Sc2SiSe (Cmcm); BEEF-vdW; near-Fermi-level density of states (DOS, window half-width ≈ 0.4 eV): 0.511 states/eV per atom
CoMoRhW (Pmmm), SL with (m, n) = (2, 2); r²SCAN+rVV10 (remark: doubtful: differences from other cells or methods may come from unequal k-meshes, smearings or other settings); near-Fermi-level density of states (DOS, window half-width ≈ 0.4 eV): 0.659 states/eV per atom
Ni3Sn (Pmmn); optB88-vdW; near-Fermi-level density of states (DOS, window half-width ≈ 0.4 eV): 0.878 states/eV per atom
CNi₂ (P6₃/mmc); PBEsol; near-Fermi-level density of states (DOS, window half-width ≈ 0.4 eV): 0.268 states/eV per atom